gas-phase reaction InH2Et → InH + C2H6 / transition-state theory on PBE0-D3(BJ) (remark: not checked against measurements) / log10 of the high-pressure-limit rate constant in s⁻¹ at 200 °C: -11.3 / log10 of the high-pressure-limit rate constant in s⁻¹ at 300 °C: -7.0 / log10 of the high-pressure-limit rate constant in s⁻¹ at 400 °C: -3.9